Computed values

Within GGA-PBEsol, the (11-20) face of Hf3NbC2Si2 (space group P3m1, trigonal) (6.4 Å film) is found to have an E_vac − EF of 3.43 eV.